First-principles data

- H-covered 2×2 GaN(0001) with adsorbed N adatoms, neutral C atom on N's site, 1.05 nm² supercell: HSE06-D3(BJ)//r2SCAN+rVV10 (remark: r2SCAN+rVV10 missed its lab check; the polar slab has an unscreened field) E_seg(6→2), negative = favourable -0.84 eV, fourth-layer segregation energy, referenced to the sixth layer, negative if favourable -0.06 eV